breaking of the Si-C bond in a cluster model of SiC or SiCO, Si(OH)₃-C(SiH₃)₃, by H2O in the aqueous phase, pure water, 3 explicit water molecules added, direct reaction, no adduct formed / PBE0-D3(BJ)/SMD//B3LYP-D4 (remark: this method missed its lab check; the change with temperature is unreliable) / common logarithm of the transition-state theory (TST) rate per bond per second in pure water at 80 °C -6.0 / common logarithm of the transition-state theory (TST) rate per bond per second in pure water at 160 °C -4.2